First-principles data

Ga-doped antipolar orthorhombic Pbca Hf0.5Zr0.5O2 with 6.25% Ga on the cation sites and 1.56% charge-compensating O vacancies on the O sites, clamped to the polar phase's (111) plane at +3% biaxial strain, in its own lowest orientation, one quasi-random Hf15Zr15Ga2O63 cell | DFT (LDA) (remark: not checked against measurements) | E − E(monoclinic film): 39.4 meV per formula unit
tetragonal (P42/nmc) ZrO2 with Si on 6.25% of the cation sites, clamped to the polar phase's (001) plane at 0% biaxial strain, in its own lowest orientation, one quasi-random Zr30Si2O64 cell | DFT (r2SCAN) (remark: the same calculation in r2SCAN+rVV10 missed its lab check; the tetragonal cell is distorted, and is tetragonal only on average) | E − E(monoclinic film): -12.8 meV per formula unit